DFT results

[hybrid DFT (HSE06)] Ti₅Fe (P4/mmm): density of states within about 0.2 eV of the Fermi level = 0.744 states/eV per atom, shear modulus (Hill average) = 76.28 GPa, Young's modulus (Hill average) = 193.3 GPa, elastic constant C11 = 276.7 GPa, elastic constant C12 = 58.07 GPa, elastic constant C13 = 94.29 GPa
[DFT (PBEsol)] Cd5Al3 (P4/mmm): density of states within about 0.2 eV of the Fermi level = 0.338 states/eV per atom